Simulation summary

At the r2SCAN+rVV10 level, SnBa₂S₄ (P2₁/c) shows a bulk modulus of 39 GPa.
At the r2SCAN meta-GGA level, Au (Im-3m) shows a density of 18.56 g/cm³, an energy above competing phases of 22 meV/atom, a cohesive energy of 3.37 eV/atom and a states at Fermi level of 0.27 per eV per atom. When Au (Fm-3m) is measured, the cohesive energy is 3.81 eV per atom (0 K). When Au (phase not stated) is measured, the density is 19460 kg/m³ (100 K).
According to r2SCANh, SnHgCuAgTe₄ (I4̄) has a formation energy of -0.23 eV per atom.
According to HSE06 hybrid DFT, Zn₂Na₂O₃ (P4₃2₁2) has a theoretical least direct gap of 2.91 eV, a density of 4.16 g/cm³ and an energy above competing phases of -17 meV/atom.